Computed values

| compound | space group | system | method | remark | result |
|---|---|---|---|---|---|
| Fe<sub>3</sub>MnN | Pm-3m | -3% [110] uniaxial strain, lateral dimensions fixed | DFT-PBEsol | doubtful | DOS near E<sub>F</sub> (about ±0.2 eV) 1.039 states/eV per atom; DOS spin polarization near E<sub>F</sub> 17.19 %; largest atomic spin magnetic moment 3.559 μB; E<sub>strain</sub> -31.00 meV/atom; stress along the uniaxial loading direction (positive for tension) 0.986 GPa |
| ordered Si<sub>0.5</sub>Sn<sub>0.5</sub> | R-3m | - | DFT-PBEsol | - | DOS near E<sub>F</sub> (about ±0.2 eV) 0.243 states/eV per atom |
| CuHfGe | I4/mmm | - | vdW-DF2 | - | DOS near E<sub>F</sub> (about ±0.2 eV) 0.265 states/eV per atom |
| Co<sub>2</sub>RhRu | Cmmm | biaxially strained by -0.8% in the (001) plane | DFT-PBEsol | - | DOS near E<sub>F</sub> (about ±0.2 eV) 1.353 states/eV per atom; average Fermi velocity 3.577 10⁵ m/s; DOS spin polarization near E<sub>F</sub> 0.89 %; largest atomic spin magnetic moment 0.840 μB; E<sub>strain</sub> 2.793 meV/atom; average of the two in-plane principal stresses (tension taken as positive) -4.589 GPa |